Simulation summary

AM05 run on Ba2SrAl2As4 in C2/m (remark: doubtful: it includes the strain energy of another functional's geometry) finished: formation enthalpy = -0.9 eV atom⁻¹